Computed values

DFT-r2SCAN predicts that Sr4Mg3 [I4/mmm] has a Sr 4d partial density of states at the Fermi level per eV per Sr atom of 1.03.